Calculated properties

organosilicate glass (SiCOH) with one methyl group to each Si (modelled as Si22C22O33H66), one HCl molecule, at one cell's lowest site, centred 2.7 Å from the nearest atom of the undisturbed glass, closest contact H to O 1.80 Å, at rest by r²SCAN+rVV10 (remark: the glass is a bond-switching model) -> highest harmonic frequency of the guest (host atoms fixed) 2490 cm^-1, 2nd largest harmonic wavenumber of the guest species with the host immobilized 630 cm^-1, 3rd largest harmonic wavenumber of the guest species with the host immobilized 470 cm^-1, 4th highest harmonic vibrational wavenumber of the guest in the rigid glass 110 cm^-1, 5th highest harmonic vibrational wavenumber of the guest in the rigid glass 60 cm^-1, 6th highest harmonic vibrational wavenumber of the guest in the rigid glass 40 cm^-1
diamond-cubic Ge (Fd-3m), Ga migration by the interstitial mechanism, path: the lowest for long-range travel, charge +1 by r2SCAN meta-GGA (remark: this method missed its lab check) -> migration energy E$_{m}$ at ΔV/V$_{0}$ = -1.5% (hydrostatic) 1.150 eV, migration energy E$_{m}$ at ΔV/V$_{0}$ = +1.5% (hydrostatic) 1.086 eV, migration energy at -2% biaxial strain in the (001) plane for the most favorable orientation 1.158 eV, migration energy at +2% biaxial strain in the (001) plane for the most favorable orientation 1.048 eV, minimum hopping barrier among orientations at ε = -1% under uniaxial stress σ ∥ [110] 1.092 eV, minimum hopping barrier among orientations at ε = +1% under uniaxial stress σ ∥ [110] 1.063 eV
titanium disilicide (TiSi$_{2}$) (Fddd, #70), random distribution of interstitial nitrogen, 6.2 defects per 100 lattice sites by DFT (PBEsol) -> typical N–N nearest-neighbor distance 3.97 Å, typical nearest-neighbor distance from N to Ti 1.94 Å, typical nearest-neighbor distance from N to Si 1.74 Å, typical Ti–Ti nearest-neighbor distance 3.14 Å, typical nearest-neighbor distance from Ti to Si 2.53 Å, typical Si–Si nearest-neighbor distance 2.51 Å
CH3N(CH3)CHCHN(CH3)CH3 adsorbed on Co(0001) by optB88-vdW//rev-vdW-DF2 (remark: the same calculation in rev-vdW-DF2 missed its lab check) -> adsorption energy (negative values indicate binding) -1.90 eV, formation energy referenced to gas-phase CH$_{4}$, NH$_{3}$ and H$_{2}$ 4.85 eV
CH$_{4}$ on fluorinated anatase-phase TiO$_{2}$(101) with terminal and bridging F densities of 5.2 and 5.2 nm⁻², intact molecule, surface coverage 0.86 nm^-2 by r²SCAN+rVV10 -> distortion energy of the surface on adsorption 0.00 eV, E(adsorbate in adsorbed geometry) − E(relaxed free adsorbate) 0.00 eV, interaction energy of the deformed adsorbate and surface -0.13 eV, adsorption energy contribution from nonlocal vdW correlation -0.10 eV, zero-point vibrational energy difference upon adsorption 0.02 eV, largest harmonic wavenumber of the adsorbed species 3153 cm^-1
zinc oxide (ZnO), Sc on the Zn site ($\mathrm{Sc_{Zn}}$), q = +1, defect density 1×10²⁰ cm⁻³, without phonon-carrier scattering, orientational average by PBEsol (partly with r²SCAN force constants) + T-matrix and Boltzmann transport (remark: the same calculation in r2SCAN missed its lab check on dopants that give free carriers; the defect's scattering is probably a little low) -> lattice thermal conductivity (LTC) at T = 200 K 65.3 W m⁻¹ K⁻¹, lattice thermal conductivity (LTC) at T = 400 K 28.9 W m⁻¹ K⁻¹, lattice thermal conductivity (LTC) at T = 600 K 17.6 W m⁻¹ K⁻¹
hydroxylated α-cristobalite SiO$_{2}$(101) (4.9 OH/nm², single silanols), etch step (*O)2SiF2 + PF5(g) → (*O)SiF3 + *OPF4 (PF5 breaking the Si-O back bond; once the site has reacted with 1 HF), in-plane cell area of 1.63 nm² by HSE06-D3(BJ)//r²SCAN+rVV10 with a ωB97M-V cluster correction (remark: r2SCAN+rVV10 missed its lab check on barriers; a barrierless path may exist) -> activation energy from the adsorbed state 1.52 eV, E$_{TS}$ (relative to separated reactants) 1.24 eV, backward barrier 0.87 eV, overall barrier height (largest energy of any state relative to any preceding state) 1.52 eV
gaseous Hf(NMe2)3(OiPr), name: tris(dimethylamido)(isopropoxo)hafnium by ωB97M-V//ωB97X-D3(BJ) (remark: the ion is at best metastable) -> Hf 5d weight in the excess-electron MO of the relaxed anion 42 %, Hf 6s weight in the excess-electron MO of the relaxed anion 26 %, N 2p weight in the excess-electron MO of the relaxed anion 4 %, residual weight of the relaxed anion's extra-electron orbital after projecting out the occupied free-atom shells 19 %, root-mean-square orbital radius r$_{rms}$ of the excess electron (relaxed anion) 2.4 Å
diamond cubic Si (Fd-3m), Ag on Si's site, charge -2, spin 1/2, about C1 symmetry, nucleus: Ag with 4 Si at 2.40 to 2.44 Å, part of the defect, 2.44 Å from the atom with the most spin by HSE06 hybrid DFT -> net unpaired spin inside the atomic Voronoi polyhedron 0.167 electrons, s-orbital spin population in the atom's PAW sphere -0.001 electrons, p-orbital spin population in the atom's PAW sphere 0.026 electrons, atomic d spin population ρ$_{d}$ (PAW sphere) 0.044 electrons
CO adsorbed on CO-covered Rh(211) (initial coverage 5.6 per nm²), A = 1.07 nm² by rev-vdW-DF2 -> q$_{Bader}$(ads) -0.17 e, work function change upon adsorption, ΔΦ 0.11 eV, highest-frequency harmonic mode of the adsorbate 1890 cm^-1
gaseous CFICF by ωB97M-V//ωB97X-D3(BJ) (remark: not checked against measurements) -> EA_adiab 2.70 eV
interstitial H near the interface of nitrided SiO2 on 4H-SiC(11-20), 3.8 Å into the 4H-SiC from interface 2, bonded to 1 C + 1 Si at charge +1, bonded to 3 Si at charge -1 by HISS (remark: one site in one model; a metastable level in HSE06; the same calculation in HSE06 missed its lab check) -> thermodynamic charge-state transition energy (+1/0) measured from the valence band top of 4H-SiC 2.86 eV, thermodynamic charge-state transition energy (0/-1) measured from the valence band top of 4H-SiC 1.46 eV
bare RuAl(110), surface Ru atom (bonded to 6 Al and 4 Ru, and to N of the adsorbate; 0.2 Å above the adsorbate-free surface's top heavy atom) beside reacted Co(CO)3(NO) (split into C2CoNO3 (on Al and Ru) and CO (on Ru)), coverage 1.00 per nm² by r²SCAN ΔSCF on r²SCAN+rVV10 geometries (remark: its lab check passed, but had no case like this; other products may be lower) -> ΔBE(Ru 3d5/2) vs. the substrate peak 0.67 eV, Ru 3d5/2 XPS shift due to initial-state effects, measured from the substrate's own peak 0.66 eV, final-state (screening) contribution to the Ru 3d5/2 binding energy shift from the substrate line 0.01 eV
SiH$_{2}$Br$_{2}$* → SiH$_{2}$Br* + Br* on W(110) by rev-vdW-DF2 (remark: not checked against measurements) -> reaction energy relative to isolated adsorbed species, without coadsorbate interactions -1.00 eV
octafluorocyclobutane adsorbed on hydroxylated monoclinic ZrO2(-111), with 4.5 bridging OH per nm², coverage 0.75 per nm², intact by RPBE-D3//r²SCAN+rVV10 (remark: not checked against measurements) -> E$_{ads}$ (negative for stable adsorption) -0.28 eV
beta-titanium trichloride by RPBE//rev-vdW-DF2 (remark: not checked against measurements; has imaginary modes; open d shells are described poorly without a U) -> enthalpy of formation -1.54 eV per atom; vs measured: TiCl3 (α, BiI3 type, R-3): formation enthalpy = -691 kJ/mol
the gas-phase ion-pair formation e⁻ + Si(OMe)3(OCH2CF3) → Si(OMe)3⁺ + OCH2CF3⁻ + e⁻ by PBE0-D3(BJ)//ωB97X-D3(BJ) (remark: not checked against measurements) -> thermochemical reaction threshold ΔE(0 K) 8.96 eV
wurtzite cadmium sulfide (P6$_{3}$mc, #186), Ru on the Cd site ($\mathrm{Ru_{Cd}}$) by DD-RSH-CAM (remark: a charge may not be stable) -> emission FWHM at room temperature for electron capture in charge state +2 0.42 eV
clean Ru(0001), reaction [C2H5O]* + Ru(dmbd)(CO)3 → [C2H5O]Ru(dmbd)(CO)2* + CO (Ru(dmbd)(CO)3 = tricarbonyl(2,3-dimethylbutadiene)ruthenium) at a full inhibitor layer of ethanol (bound by EtOH → C2H5O* + ½ H2; 5.7 per nm²), supercell area of 1.57 nm² by optB88-vdW//r²SCAN+rVV10 (remark: not checked against measurements; other bonds change too; the separated products may be too high) -> energy of the separated products relative to the separated reactants 1.22 eV
Cu atom inserted into amorphous Na$_{2}$Si$_{2}$O$_{5}$, +1 charge state, average over supercells by r²SCAN+rVV10 on r²SCAN geometries (remark: not checked against measurements; a learned potential made the glass; a saddle is unconfirmed; a lower path may be missing) -> energy barrier to migrate 10 Å from the most stable site 1.87 eV
loss of one H atom from adsorbed CH$_{3}$N(CH$_{2}$)CH$_{3}$ to the Al/Co-terminated CoAl(110) surface, leaving CH$_{3}$N(CH)CH$_{3}$* and H* by rev-vdW-DF2 -> breaking C-H bond distance at the TS 1.64 Å, absolute value of the transition-state imaginary frequency, frozen slab 749 cm^-1, net atomic Bader charges summed over the adsorbate in the transition state -0.71 e, ZPVE correction to the forward barrier height -0.11 eV
Ni$_{5}$Ga$_{3}$ (Cmmm, #65), cell chosen so that a < b by r²SCAN+SOC (remark: not checked against measurements) -> ballistic-limit conductance per cross-sectional area, current crossing the (001) plane 0.587 ×10¹⁵ S/m², ballistic-limit conductance per cross-sectional area, current crossing the (100) plane 0.644 ×10¹⁵ S/m², ballistic-limit conductance per cross-sectional area, current crossing the (010) plane 0.483 ×10¹⁵ S/m², ballistic-limit conductance per cross-sectional area, current crossing the (110) plane 0.568 ×10¹⁵ S/m², ballistic-limit conductance per cross-sectional area, current crossing the (101) plane 0.591 ×10¹⁵ S/m², ballistic-limit conductance per cross-sectional area, current crossing the (011) plane 0.578 ×10¹⁵ S/m²
interstitial F at the Σ5 (310)[001] symmetric tilt grain boundary in CsCl-type IrAl, most stable interstitial site, one solute atom per 0.85 nm² by r2SCAN meta-GGA (remark: not checked against measurements) -> segregation energy, E$_{seg}$, with the solute at an interstitial site in bulk IrAl as reference (negative for attraction) -4.06 eV
In + La system (two neutral atoms in free space), lowest state found, V(r)/(Z_1Z_2e²/4πε_0r) by scalar-relativistic r²SCAN (remark: not checked against measurements; r2SCAN's free La atom has a configuration that isn't the lowest in CCSD(T)) -> screening function at an interatomic distance of 1.8 Å 0.000615, screening function at an interatomic distance of 2 Å 0.000290, screening function at an interatomic distance of 2.2 Å 0.000109, screening function at an interatomic distance of 2.4 Å 8.05e-06, screening function at an interatomic distance of 2.6 Å -6.53e-05, screening function at an interatomic distance of 2.8 Å -0.000108
one Mn atom on free-standing monolayer 1H-TaS2 with O in place of one S of the upper face, where it lands from below by rev-vdW-DF2 -> Mn Bader charge 0.85 e, minimum Mn–S separation 2.19 Å, minimum Mn–Ta separation 2.92 Å
P63mc 4H-SiC with 6.25% Sn occupancy of the C sublattice (3.0×10²¹ cm⁻³), periodic supercell, dopant charge state q = 0, h site next to 4 Si, undoped r2SCAN cell parameters, site point group 3m, SOC not included by HSE06 on r²SCAN geometries (remark: not checked against measurements; another form is close in energy, and other methods may prefer it; the doped cell is a semimetal) -> relative conduction band velocity at E$_{F}$ assuming one electron per dopant (doped over undoped, with the dopant-array band-folding correction) 0.94, retained spectral weight (unfolded conduction band, at the level for 1 electron/dopant) 75 %, site-projected CB weight on Sn (at the filling level for 1 electron/dopant) 5.3 %, fraction of the conduction band on the replaced host atom prior to doping, at the filling level for one electron per dopant 1.5 %
w-AlN:Gd with Gd at 16.7% of cation sites, (0001) film, biaxial strain ε = +1%, one Al$_{40}$Gd$_{8}$N$_{48}$ quasirandom cell, lowest-lying unconstrained +P to −P path found, 48 f.u. by r2SCAN meta-GGA (remark: not checked against measurements) -> energy barrier to polarisation reversal, ΔE$_{b}$ 59.1 meV per formula unit
clean NiSi(010) (Pnma setting, b the shortest axis), F atom (bonded to C; one of 6 alike) of intact adsorbed hexafluoroacetylacetone (enol), at a coverage of 0.89/nm² by r²SCAN on r²SCAN+rVV10 geometries (remark: the thin slab distorts; the surface is metastable, as it has a lower form) -> ground-state Bader charge of F -0.67 e, Bader charge on F in the core-hole state, including the charge of the hole 0.05 e, adsorbate Bader electron gain in the core-hole state (overstates charge transfer) 0.45, spread of the F 1s initial-state shifts across like atoms (highest minus lowest) 0.39 eV
the gas-phase dissociation GeFBr3⁻ → GeBr3⁻ + F by ωB97M-V//ωB97X-D3(BJ) (remark: not checked against measurements) -> energy change on dissociation at 0 K 3.28 eV
In-Ga-Zn oxide (amorphous, 5:1:6 metal atomic ratio), O atom (bonded to 3 In and 1 Zn; 3.55 Å from the defect) at an O vacancy (charge +2; the missing O was bonded to 2 In and 1 Zn; nearest metals Zn at 2.1 Å, In at 2.4 Å, In at 2.4 Å, Zn at 3.0 Å and In at 3.3 Å) by r2SCAN meta-GGA (remark: such values missed their lab check; a learned potential made the glass; includes a lasting rearrangement of the glass) -> NQCC C_Q for ¹⁷O -2.03 MHz, electric-field-gradient (EFG) asymmetry η 0.79
an O vacancy near the interface of monoclinic HfO2(001) on amorphous SiO2, 5.9 Å into the monoclinic HfO2 from interface 2, at a site bonded to 3 Hf by HSE06 hybrid DFT (remark: one site in one model) -> total spin magnetization in charge state +2 0.00 μB, d$_{min}$(Hf–Hf) across the vacancy, q = +2 3.66 Å
(Ca, Si)-codoped w-AlN with Ca on 25% and Si on 25% of cation sites, cell and ions relaxed to zero stress, one Al$_{24}$Ca$_{12}$Si$_{12}$N$_{48}$ SQS cell, single ferroelectric domain by r2SCAN meta-GGA (remark: not checked against measurements) -> piezoelectric modulus e$_{31}$ -0.55 C/m², piezoelectric modulus e$_{15}$ -0.21 C/m², e31,f -0.84 C/m²